Computed values

reaction Ru(CH2CHCHCH2)(PhEt)* → Ru(CH2CHCHCH)(PhEt)* + H* on Ru(0001) precovered with 0.6 PhEt per nm², 1.59 nm² cell, PhEt: ethylbenzene by r²SCAN+rVV10//rev-vdW-DF2 (remark: the same calculation in rev-vdW-DF2 missed its lab check on clean surfaces' barriers; a bond is so stretched that an adsorbate may be little more than its pieces) -> intrinsic activation energy of the surface step, from the adsorbed reactant 0.15 eV
loss of one Cl atom from adsorbed Al(CH$_{3}$)$_{3}$Cl to the Rh(100) surface, leaving Al(CH$_{3}$)$_{3}$* and Cl* by r²SCAN+rVV10//rev-vdW-DF2 (remark: the same calculation in rev-vdW-DF2 missed its lab check; further bonds break past the saddle) -> intrinsic activation energy of the surface step, from the adsorbed reactant 0.28 eV
Mo(N(CH$_{3}$)$_{2}$)4* dissociation to Mo(CH$_{3}$NCH$_{2}$)(N(CH$_{3}$)$_{2}$)3* + H* on the Mo(110) slab with a pre-existing Zn adlayer of 14.3 atoms per nm², 1.75 nm² cell by RPBE//rev-vdW-DF2 (remark: the barrier may be too high, as the path starts above the reactants' lowest state) -> intrinsic activation energy of the surface step, from the adsorbed reactant 3.18 eV, E$_{TS}$ relative to the gas-phase reactant 3.06 eV
conversion of the ring species cyclo[CH$_{2}$CH$_{2}$CH$_{2}$CHCH]* to cyclo[CH$_{2}$CH$_{2}$CHCHCH]* with release of H* onto Ir(100) by RPBE//rev-vdW-DF2 -> intrinsic activation energy of the surface step, from the adsorbed reactant 0.52 eV, E$_{TS}$ relative to the gas-phase reactant -0.01 eV